Simulation summary

Mn3Si [Fm-3m], Sn substituting for Mn (next to 8 Mn), 1 in 24 / PBEsol+DMFT / maximum dynamically screened moment of a d shell in the paramagnetic state: 2.322 μB / largest unscreened (instantaneous) d-shell local moment: 2.765 μB
BaZn [Pm-3m], (110) facet, 16.9 Å slab / DFT (PBEsol) / γ_surf: 0.52 J m⁻²
CaGa4O7 [C2/c], point defect Se_O (site 1 of 4), 1 out of 14 / MS-B86bl / calculated maximum gap around the Fermi energy: 1.728 eV / calculated HOMO-LUMO energy gap ΔE_HL: 1.728 eV
MnC4N6 (Mn(dca)2) [P42/mnm], point defect B_C, x_B = 12.5% / DFT (PBEsol) (remark: not the ground state) / calculated HOMO-LUMO energy gap ΔE_HL: 0.311 eV